At the r2SCAN+rVV10 level, the reaction Si-F + H2S → Si-SH + HF of one molecule with one Si-F bond in amorphous silicon oxyfluoride (SiOF) whose F atomic fraction is 7% (represented by Si36F8O68) (at one 1.58 Å bond picked for a low transition state, with the attacked Si bonded to 1 F and 3 O, and the leaving F to 1 Si, before the molecule comes) (remark: the glass is a bond-switching model) shows a Bader charge on Si at the site of attack of 3.28 e and a leaving F Bader charge of -0.84 e. According to r2SCAN+rVV10, the reaction Si-N + HCl → Si-Cl + H-N of one molecule with one Si-N bond in a-SiCN:H with 21 at.% H (modeled as Si46N32C26H28) (at one 1.79 Å bond picked for a low product, with the attacked Si bonded to 1 H and 3 N, and the leaving N to 3 Si at angles of 89° and 120° to the bond, in the product) (remark: the glass is a bond-switching model) has a Bader charge on Si at the site of attack of 2.96 e, a leaving N Bader charge of -2.00 e, a Bader charge on the Cl atom of the molecule of -0.78 e and a partial charge (Bader) on the transferred H of 0.44 e. According to r2SCAN+rVV10, the reaction Si-O + CH3OH → Si-OCH3 + H-O of one molecule with one Si-O bond in amorphous La2Si2O7 (at one 1.63 Å bond picked for a low transition state and for a low product, with the attacked Si bonded to 4 O, and the leaving O to 1 Si and 2 La at angles of 100° and 130° to the bond, before the molecule comes) (remark: a learned potential made the glass) has a Bader charge on Si at the site of attack of 3.22 e and a leaving O Bader charge of -1.53 e. According to r2SCAN+rVV10, the reaction Si-C + HBr → Si-Br + H-C of one molecule with one Si-C bond in amorphous SiOCN with 11% H (modelled as Si40O40N18C10H14) (at one 1.86 Å bond picked as typical, with the attacked Si bonded to 2 O, 1 N and 1 C, and the leaving C to 2 H and 2 Si at angles of 109°, 110° and 112° to the bond, with the molecule beside it, before it reacts) (remark: the glass is a bond-switching model) has a Bader charge on Si at the site of attack of 3.12 e, a leaving C Bader charge of -1.47 e, a Bader charge on the Br atom of the molecule of -0.16 e and a partial charge (Bader) on the transferred H of 0.18 e. According to r2SCAN+rVV10, the reaction Si-O + H2 → Si-H + H-O of one molecule with one Si-O bond in amorphous SiO2 of low density (at one 1.64 Å bond picked for a low product, with the attacked Si bonded to 4 O, and the leaving O to 2 Si at an angle of 134° to the bond, before the molecule comes) (remark: the glass is a bond-switching model) has a Bader charge on Si at the site of attack of 3.27 e and a leaving O Bader charge of -1.63 e. According to r2SCAN+rVV10, the reaction Si-OH + H2S → Si-SH + H2O of one molecule with one Si-OH bond in a-SiO2 with OH:Si = 1:6 (Si36O75H6 cell) (at one 1.62 Å bond picked as typical, with the attacked Si bonded to 4 O, and the leaving O to 1 H and 1 Si at an angle of 114° to the bond, with the molecule beside it, before it reacts) (remark: the glass is a bond-switching model) has a Bader charge on Si at the site of attack of 3.25 e, a leaving O Bader charge of -1.47 e, a Bader charge on the S atom of the molecule of 0.00 e and a partial charge (Bader) on the transferred H of 0.00 e. According to r2SCAN+rVV10, the reaction Si-CH3 + H2S → Si-SH + CH4 of one molecule with one Si-CH3 bond in methylated silica glass (SiCOH) with three Si atoms per methyl group (simulation cell Si30C10O55H30) (transition state for one representative 1.84 Å Si–C bond, attacked Si coordinated by 3 O and 1 C, leaving C by 3 H and 1 Si at 110°, 111° and 111° to that bond) (remark: the glass is a bond-switching model; the saddle has a second imaginary mode) has a Bader charge on Si at the site of attack of 3.12 e, a leaving C Bader charge of -0.48 e, a Bader charge on the S atom of the molecule of -0.45 e and a partial charge (Bader) on the transferred H of 0.07 e. According to r2SCAN+rVV10, the reaction Si-O + HCl → Si-Cl + H-O of one molecule with one Si-O bond in BPSG (Si28B6P4O75 model, Si:B:P = 14:3:2) (unreacted molecule beside one Si–O bond (1.62 Å, chosen for a low saddle-point energy), Si under attack 4-fold coordinated by O, leaving O 2-fold by Si at 137° to the bond) (remark: the glass is a bond-switching model) has a Bader charge on Si at the site of attack of 3.27 e, a leaving O Bader charge of -1.63 e, a Bader charge on the Cl atom of the molecule of -0.44 e and a partial charge (Bader) on the transferred H of 0.41 e. According to r2SCAN+rVV10, the reaction Si-Si + CH3OH → Si-OCH3 + H-Si of one molecule with one Si-Si bond in amorphous hydrogenated silicon with 10 at.% hydrogen content (simulated as H12Si108) (at one 2.38 Å bond picked as typical, with the attacked Si bonded to 4 Si, and the leaving Si to 4 Si at angles of 96°, 110° and 131° to the bond, at the transition state) (remark: a learned potential made the glass; other bonds change too; the highest of 2 saddles) has a Bader charge on Si at the site of attack of -0.07 e, a leaving Si Bader charge of 0.09 e, a Bader charge on the O atom of the molecule of -1.29 e and a partial charge (Bader) on the transferred H of -0.12 e. At the r2SCAN+rVV10 level, the reaction Si-O + NH3 → Si-NH2 + H-O of one molecule with one Si-O bond in a-ZrSiO4 (at one 1.68 Å bond picked for a low product, with the attacked Si bonded to 4 O, and the leaving O to 1 Si and 2 Zr at angles of 101° and 129° to the bond, in the product) (remark: a learned potential made the glass; other bonds change too) shows a Bader charge on Si at the site of attack of 3.20 e, a leaving O Bader charge of -1.30 e, a Bader charge on the N atom of the molecule of -1.64 e and a partial charge (Bader) on the transferred H of 0.64 e. At the r2SCAN+rVV10 level, the reaction Si-O + HF → Si-F + H-O of one molecule with one Si-O bond in a-Y2Si2O7 (at one 1.61 Å bond picked for a low transition state, with the attacked Si bonded to 4 O, and the leaving O to 1 Si and 2 Y at angles of 88° and 141° to the bond, before the molecule comes) (remark: a learned potential made the glass) shows a Bader charge on Si at the site of attack of 3.22 e and a leaving O Bader charge of -1.56 e. At the r2SCAN+rVV10 level, the reaction Si-CH3 + H2S → Si-SH + CH4 of one molecule with one Si-CH3 bond in hydrogenated amorphous silicon carbide (SiC:H) with 42% H (modelled as Si40C44H60) (at one 1.87 Å bond picked for a low transition state, with the attacked Si bonded to 1 H and 3 C, and the leaving C to 3 H and 1 Si at angles of 107°, 112° and 114° to the bond, with the molecule beside it, before it reacts) (remark: the glass is a bond-switching model) shows a Bader charge on Si at the site of attack of 2.71 e, a leaving C Bader charge of -0.75 e, a Bader charge on the S atom of the molecule of 0.05 e and a partial charge (Bader) on the transferred H of -0.03 e. According to r2SCAN+rVV10, the reaction Si-O + CH3OH → Si-OCH3 + H-O of one molecule with one Si-O bond in Si27C18O45H54 model of porous organosilicate glass (SiCOH) with two methyls for every three silicon atoms (one typical site, d(Si–O) = 1.61 Å, ∠Si–O–Si = 143°, attacked Si coordination 4 O, leaving O coordination 2 Si, molecule not yet present) (remark: the glass is a bond-switching model) has a Bader charge on Si at the site of attack of 3.27 e and a leaving O Bader charge of -1.64 e. At the r2SCAN+rVV10 level, the reaction Si-O + H2S → Si-SH + H-O of one molecule with one Si-O bond in organosilicate glass (SiCOH) with CH3/Si = 1 (Si22C22O33H66 model) (at the transition state for one 1.63 Å bond selected for low TS energy, attacked Si coordinated to 3 O and 1 C, leaving O to 2 Si at 132° to that bond) (remark: the glass is a bond-switching model) shows a Bader charge on Si at the site of attack of 3.01 e, a leaving O Bader charge of -1.52 e, a Bader charge on the S atom of the molecule of -0.58 e and a partial charge (Bader) on the transferred H of 0.66 e. According to r2SCAN+rVV10, the reaction Si-C + CH3OH → Si-OCH3 + H-C of one molecule with one Si-C bond in Si28B24N54C8H10 model of amorphous SiBCN with 8 at.% hydrogen (bond length 1.93 Å, one bond selected for a low transition-state energy, attacked Si (CN: 3 N, 1 C), leaving C (CN: 2 B, 2 Si) at 95°, 112° and 129° to the Si–C bond, before the molecule comes in) (remark: the glass is a bond-switching model) has a Bader charge on Si at the site of attack of 2.89 e and a leaving C Bader charge of -2.44 e. At the r2SCAN+rVV10 level, the reaction Si-O + H2S → Si-SH + H-O of one molecule with one Si-O bond in amorphous Si42C10O64 cell representing H-free SiOC with 9 at.% C (at one typical 1.63 Å bond of the attacked SiO4 unit, leaving O shared by 2 Si with a bond angle of 134°, transition-state values) (remark: the glass is a bond-switching model) shows a Bader charge on Si at the site of attack of 3.13 e, a leaving O Bader charge of -1.52 e, a Bader charge on the S atom of the molecule of -0.49 e and a partial charge (Bader) on the transferred H of 0.51 e. At the r2SCAN+rVV10 level, the reaction Si-O + H2S → Si-SH + H-O of one molecule with one Si-O bond in a-Si2N2O (typical bond of 1.64 Å prior to the molecule's approach, Si under attack bonded to 1 O and 3 N, departing O bonded to 2 Si, making 114° with the bond) (remark: a learned potential made the glass) shows a Bader charge on Si at the site of attack of 3.15 e and a leaving O Bader charge of -1.63 e. According to r2SCAN+rVV10, the reaction Si-C + HBr → Si-Br + H-C of one molecule with one Si-C bond in amorphous organosilica (SiCOH) with a quarter of its siloxane linkages replaced by Si-CH2-Si (represented by Si32C16O48H32) (at one 1.87 Å bond picked for a low product, with the attacked Si bonded to 2 O and 2 C, and the leaving C to 2 H and 2 Si at angles of 103°, 114° and 116° to the bond, at the transition state) (remark: the glass is a bond-switching model; other bonds change too) has a Bader charge on Si at the site of attack of 2.91 e, a leaving C Bader charge of -1.31 e, a Bader charge on the Br atom of the molecule of -0.70 e and a partial charge (Bader) on the transferred H of 0.57 e. At the r2SCAN+rVV10 level, the reaction Si-O + NH3 → Si-NH2 + H-O of one molecule with one Si-O bond in a-HfSiO4 (at one typical 1.62 Å bond of the attacked SiO4 unit, leaving O shared by 2 Si with a bond angle of 133°, transition-state values) (remark: a learned potential made the glass; other bonds change too; a higher saddle may lie on the way; the search may have missed a lower form) shows a Bader charge on Si at the site of attack of 3.22 e, a leaving O Bader charge of -1.48 e, a Bader charge on the N atom of the molecule of -1.57 e and a partial charge (Bader) on the transferred H of 0.61 e. According to r2SCAN+rVV10, the reaction Si-O + HBr → Si-Br + H-O of one molecule with one Si-O bond in a-SiOₓ (x = 1.75, Si40O70 model) (at one 1.63 Å bond picked for a low transition state, with the attacked Si bonded to 3 O and 1 Si, and the leaving O to 2 Si at an angle of 129° to the bond, before the molecule comes) (remark: the glass is a bond-switching model) has a Bader charge on Si at the site of attack of 2.47 e and a leaving O Bader charge of -1.62 e. According to r2SCAN+rVV10, the reaction Si-O + NH3 → Si-NH2 + H-O of one molecule with one Si-O bond in a-SiOₓ (x = 1.5, Si44O66 model) (one typical site, d(Si–O) = 1.61 Å, ∠Si–O–Si = 165°, attacked Si coordination 4 O, leaving O coordination 2 Si, molecule not yet present) (remark: the glass is a bond-switching model) has a Bader charge on Si at the site of attack of 3.28 e and a leaving O Bader charge of -1.64 e. At the r2SCAN+rVV10 level, the reaction Si-Si + HCl → Si-Cl + H-Si of one molecule with one Si-Si bond in Si-rich hydrogenated amorphous silicon nitride (a-SiN:H, 13 at.% H, Si52N56H16 supercell) (at one 2.41 Å bond picked as typical, with the attacked Si bonded to 1 H, 2 N and 1 Si, and the leaving Si to 3 N and 1 Si at angles of 107°, 110° and 111° to the bond, with the molecule beside it, before it reacts) (remark: the glass is a bond-switching model) shows a Bader charge on Si at the site of attack of 2.14 e, a leaving Si Bader charge of 2.37 e, a Bader charge on the Cl atom of the molecule of -0.48 e and a partial charge (Bader) on the transferred H of 0.35 e.